Within TASK, an O dangling bond backed by one Si near the amorphous SiO2/monolayer MoS2 interface (0.7 Å deep in a-SiO2, measured from interface 2) (remark: one site in one model; a metastable level in HSE06; includes a wider rearrangement of the stack; the defect moves or rebonds away from this site; the same calculation in HSE06 missed its lab check) is found to have a Fermi level at the +1/0 charge-state crossover, relative to the monolayer MoS2 VBM of 0.62 eV.